Simulation summary

amorphous InGaZnO4 of low density (5.53 g/cm³), O atom (bonded to 4 In; 3.18 Å from the defect) at an O vacancy holding two H (charge +2; as one H on metal and a hydroxyl; the missing O was bonded to 2 In and 2 Zn; nearest metals In at 1.9 Å, In at 2.1 Å, Zn at 2.4 Å, Zn at 3.1 Å and Ga at 3.6 Å); LAK on r2SCAN geometries (remark: such values missed their lab check; a learned potential made the glass); C_Q(¹⁷O) 1.93 MHz